With hybrid DFT (HSE06), we obtain for an O vacancy near the interface of HfO2 on GaAs(110) (2.0 Å into the amorphous HfO2 from interface 1, the upper (110) face of GaAs against HfO2, at a site bonded to 3 Hf) (remark: one site in one model; a metastable level; this method missed its lab check) a thermodynamic charge transition level ε(-1/-2) referenced to the GaAs valence band maximum of 0.82 eV, a depth of the (-1/-2) level below the GaAs conduction band minimum of 0.42 eV, a thermodynamic charge-state transition energy (-1/-2) measured from the valence band top of amorphous HfO2 of 4.29 eV and a trap level (-1/-2) below E_C of a-HfO2 of 1.27 eV.
Calculations on the etch step (*Si)2(*SiCl)CCl → the surface without it + CCl2(g) (CCl2 leaving, with its neighbour's Cl; C in place of the reacting Si atom) on Si(100)-(2×1), with one Cl on each dimer atom (1.18 nm² cell) with r2SCAN+rVV10 (remark: this method missed its lab check on barriers; a spin crossing wasn't calculated; for the first to leave a perfect terrace; other bonds change too; the products lie above the transition state; the saddle covers only part of the step) yield an overall reaction barrier, taken as the greatest climb from any state to a later one on the energy profile including desorption of 7.42 eV.
With harmonic transition-state theory on rev-vdW-DF2, we obtain for the reaction Ni(CH3N(CH3)CH2CHN(CH3)CH3)Cl2* → NiCl2* + CH3N(CH3)CH2CHN(CH3)CH3* on Ni/Si-terminated NiSi(010) (axes b < a < c) (remark: this method missed its lab check on barriers; further bonds break past the saddle) a log₁₀ of the forward rate constant k_f (s⁻¹) at 200 °C of 11.9, a log₁₀ of the forward rate constant k_f (s⁻¹) at 300 °C of 12.1, a log₁₀ of the forward rate constant k_f (s⁻¹) at 400 °C of 12.2 and a log10 of the reverse rate coefficient in s⁻¹ per surface site at 300 °C, for unit coverages of the reacting species of 3.7.
Calculations on a 5-atom Re cluster on bare CoSi2(111), ending in a Si-Co-Si trilayer (unreacted with the surface) with r2SCAN+rVV10 (remark: this method missed its lab check; rests on an intact structure that is metastable against reacting with the surface; the flat form isn't level) yield a heaped or upright minus flat-lying energy difference of 0.57 eV.
Calculations on the reaction SiH3CH3* → CH3* + SiH3* on Si-terminated TaSi2(10-12) precovered with 7.9 CH3 per nm² (1.53 nm² cell) with harmonic transition-state theory on optB88-vdW//rev-vdW-DF2 (remark: the same calculation in rev-vdW-DF2 missed its lab check on clean surfaces' barriers; the surface itself rearranges; the layer rearranges into a lower form than its reference; an adsorbed state may be short-lived; the layer has a lower arrangement that the search missed; the barrier may be too high, as the path starts above the reactants' lowest state; counts from the reactant's rearranged layer; the top may be too high, as its layer is in a higher form than the reactant's; further bonds break past the saddle) yield a log₁₀ of the forward rate constant k_f (s⁻¹) at 200 °C of -10.3, a log₁₀ of the forward rate constant k_f (s⁻¹) at 300 °C of -6.3 and a log₁₀ of the forward rate constant k_f (s⁻¹) at 400 °C of -3.5.
With DFT-PBEsol, we obtain for the band of the O-H stretch of weakly hydrogen-bonded OH bonded to Si (one mode per cell) at the reacting site before the step O-H* + O-HfI3* → (O)2HfI2* + HI (earlier: HfI4 binds at O-H and loses I as HI) on amorphous SiO2 with a surface OH density of 4.1 nm⁻² (cell area 1.5 nm²) (remark: not checked against measurements; one small patch, and a learned potential made the glass; rough, from few k-points) an infrared intensity per cell, sum of the two in-plane polarizations of 710 km/mol.
With rev-vdW-DF2, we obtain for the reaction WOCl4* → WCl4* + O* on Si-terminated tetragonal WSi2(112) precovered with 4.8 CH3 per nm² (1.24 nm² cell) (remark: this method missed its lab check on clean surfaces' barriers) a transition-state energy relative to the gas-phase reactant of 0.65 eV.
With r2SCAN with a full core hole, we obtain for an O atom (neighbours Zn at 2.01 Å (which has 5 O), In at 2.15 Å (5 O), In at 2.22 Å (6 O), In at 2.24 Å (5 O)) in amorphous In-Ga-Zn oxide (In:Ga:Zn = 4:2:3) (defect-free, quenched sample 5, 1 eV broadening, energy scale calibrated to ZnO's measured peak) (remark: such values missed their lab check; a learned potential made the glass) an onset energy of the oxygen K-edge NEXAFS spectrum at the 0.25 Mb level of 531.66 eV, an intensity-weighted mean energy of the O K-edge absorption (528–548 eV) of 538.40 eV, a position of the 1st of 3 absorption peaks at the O K edge of 533.2 eV, an energy of the 2nd of 3 maxima in the oxygen K-edge X-ray absorption spectrum of 539.4 eV and an energy position of peak 3 of 3 in the O K-edge absorption spectrum of 542.2 eV.
Calculations on H atom transfer from adsorbed CHNH to the Al-terminated NiAl(100) surface, leaving HCN* with optB88-vdW//rev-vdW-DF2 (remark: the same calculation in rev-vdW-DF2 missed its lab check) yield a forward activation barrier from the adsorbed reactant of 2.05 eV.
With PBEsol on HSE06 geometries, we obtain for the Mg_Al-Mg_Al associate in wurtzite aluminum nitride [P63mc, hexagonal] (charge -1, spin 1/2, about Cs symmetry, nucleus: Mg with 4 N at 2.00 to 2.07 Å, part of the defect, 2.07 Å from the atom with the most spin) (remark: the isotropic part lacks core polarization) an isotropic HFCC of magnesium-25 of 3.28 MHz and a ²⁵Mg axial hyperfine parameter b (A∥ = a + 2b) of -0.85 MHz.
With r2SCAN on HSE06 geometries, we obtain for Zn on Hf's site in HfZrO4 [Pc] (polar orthorhombic phase, Hf and Zr in alternate (001) planes, charge -1, spin 1/2, about C1 symmetry, nucleus: Zn with 6 O at 2.09 to 2.26 Å, part of the defect, 2.09 Å from the atom with the most spin) (remark: this charge is never the stable one) an integrated spin magnetization in the atom's Voronoi volume of 0.000 electrons.
Calculations on the reaction Co(tmeda)Cl2* → Co(CH3N(CH3)CH2CHN(CH3)CH3)Cl2* + H* on Co(0001) (tmeda: tetramethylethylenediamine) with harmonic transition-state theory on r2SCAN+rVV10//rev-vdW-DF2 (remark: the same calculation in rev-vdW-DF2 missed its lab check on barriers; its magnetic state may differ from rev-vdW-DF2's; the barrier may be far too high, as the path may not begin at the reactant's lowest pose; it probably has a faster way to split; further bonds break past the saddle) yield a log10 of the reverse rate coefficient in s⁻¹ per surface site at 300 °C, for unit coverages of the reacting species of -7.9 and a log10 of the reactive sticking probability at 300 °C of -6.4.
With r2SCAN+rVV10 with HSE06 band edges, we obtain for Sr on Sb's site in BiSbTe3 [P2/m] (an ordered alloy) (remark: this method missed its lab check) a maximum stable charge state of 0.00 e and a lowest stable charge state of -1 e.
With DD-PBE0 on HSE06 geometries, we obtain for the Cl_C-C_Si associate in 4H-silicon carbide [P63mc, hexagonal] (4H polytype, charge +2, spin 1/2, on the hexagonal site of Si and the quasi-cubic site of C, about Cs symmetry, nucleus: Si with 4 C at 1.87 to 1.92 Å, 2.8 Å from the atom with the most spin, mean of 2 alike) an integrated spin magnetization in the atom's Voronoi volume of 0.010 electrons.
Calculations on lateral In transport along the coincidence interface of the (111) face of Cu with the Si-terminated (111) face of 3C-SiC (near-coincidence 13:9 cell, rotated through 13.9°, SiC layer under -1.4% and -1.4% in-plane strain) with DFT-PBEsol (remark: the same calculation in r2SCAN missed its lab check; an idealized interface) yield a migration energy of the substitutional indium–copper vacancy complex along [-101] of 0.78 eV and a migration energy of the substitutional indium–copper vacancy complex along [1-21] of 0.78 eV.
Calculations on the Cu_Mo-N_i pair in molybdenum (Mo) [Im-3m, cubic] (108 atoms in the defect-free supercell) with DFT (r2SCAN) (remark: not checked against measurements; the interaction reaches far, so further shells and periodic images may matter; only an order of magnitude, with no vibrational entropy) yield a common logarithm of the equilibrium pair formation constant at 100 °C (pairs over the product of unbound solutes, each normalised per host atom, at infinite dilution) of 11.2 and a common logarithm of the equilibrium pair formation constant at 400 °C (pairs over the product of unbound solutes, each normalised per host atom, at infinite dilution) of 6.3.